Q: What does rev-vdW-DF2 give for the reaction SiH3Cl* → SiH3* + Cl* on Mo(110) (remark: this method missed its lab check; it probably has a faster way to split; the saddle is mainly another motion than the bond's breaking)?
A: The reaction barrier measured from the adsorbed reactant is 0.38 eV and the TS energy vs. gas-phase reactant is -2.14 eV.